Within r²SCAN, an O atom (neighbours Ga at 1.83 Å (which has 4 O), Zn at 2.05 Å (5 O), Zn at 2.20 Å (5 O), In at 2.27 Å (6 O); 3.55 Å from the defect) at an O vacancy (charge +2; the missing O was bonded to 1 In, 2 Ga and 1 Zn; nearest metals In at 2.4 Å, Ga at 2.5 Å, Zn at 2.5 Å, Ga at 2.7 Å and Ga at 3.3 Å) in low-density amorphous InGaZnO<sub>4</sub> (5.53 g/cm³) (remark: not checked against measurements; a learned potential made the glass; without the cell's charged background, about 0.2 eV higher per unit of positive charge; with the core hole its sign may differ) is found to have an O 1s binding energy shift in the initial-state approximation, relative to the O mean in the pristine film of 0.19 eV and an O 1s binding energy shift in the initial-state approximation, relative to the same atom without the defect of 0.63 eV.
Within PBEsol ΔSCF on r2SCAN+rVV10 geometries, an F atom (bonded to H, and to Al of the surface; donating an H bond to O) of intact adsorbed HF on bare a-Al<sub>2</sub>O<sub>3</sub> surface (surface concentration Γ = 0.90 nm⁻²) (remark: its lab check passed, but had no case like this; one small patch, and a learned potential made the glass; at best metastable, as a reacted form is lower) is found to have a F 1s binding energy (referenced to the vacuum level of the adsorbate-free surface, calibrated to one measured line) of 692.45 eV.
Within r²SCAN, an O atom (bonded to 3 In; 3.48 Å from the defect) at an O vacancy (charge +2; the missing O was bonded to 2 In, 1 Ga and 1 Zn; nearest metals Ga at 2.1 Å, In at 2.4 Å, In at 2.5 Å, Zn at 2.7 Å and In at 3.0 Å) in amorphous In-Ga-Zn oxide (In:Ga:Zn = 4:2:3) (remark: not checked against measurements; a learned potential made the glass; without the cell's charged background, about 0.2 eV higher per unit of positive charge; with the core hole its sign may differ) is found to have an O 1s binding energy shift in the initial-state approximation, relative to the O mean in the pristine film of 0.14 eV and an O 1s binding energy shift in the initial-state approximation, relative to the same atom without the defect of 0.24 eV.
e + SiCl<sub>4</sub> → Cl + SiCl<sub>3</sub>+ + 2e (dissociative ionization, gas phase) was studied in ωB97M-V//ωB97X-D3(BJ) (remark: not checked against measurements), where its thermochemical threshold at 0 K equals 12.49 eV.
the gas-phase dissociative electron attachment e⁻ + Hf(NMe2)2(OMe) → Hf(NMe2)(OMe) + NMe2⁻ was studied in r2SCAN-D4//ωB97X-D3(BJ) (remark: not checked against measurements), where its thermochemical threshold at 0 K equals 3.58 eV.
Within HSE06-D3(BJ)//r2SCAN+rVV10, the etch step (*O)3Si(CF3) + HF(g) + H2O(g) → (*O)2SiF(CF3) + *OH + H2O(g) (HF breaking the Si-O back bond, with H2O as the proton's relay) on (101) surface of α-cristobalite SiO<sub>2</sub> with a single-silanol density of 4.9 nm⁻² (simulation box with 1.63 nm² in-plane area) (remark: r2SCAN+rVV10 missed its lab check on barriers; a lower path may exist; the product is barely a minimum; the saddle may be that of another motion) is found to have a reverse activation barrier with respect to the adsorbed final state of 0.02 eV.
The reaction Si-H* + Ge2H6 → Si-GeH2(GeH3)* + H2 on H-covered Si<sub>0.5</sub>Ge<sub>0.5</sub>(100)-(2×1) in which both atoms of every dimer carry one H each (1.22 nm² supercell, gas pressure 10 Pa) was studied in transition-state theory on HSE06-D3(BJ)//r2SCAN+rVV10 (remark: r2SCAN+rVV10 missed its lab check on sticking probabilities; one random arrangement of the alloy; with estimated vibrations), where its log10[k(250 °C)/s⁻¹] for the adsorbed precursor state reacting equals -7.8.
the gas-phase dissociative electron attachment e⁻ + BH2(OtBu) → BH(OtBu) + H⁻ was studied in PBE0-D3(BJ)//ωB97X-D3(BJ) (remark: not checked against measurements), where its thermochemical threshold at 0 K equals 3.61 eV.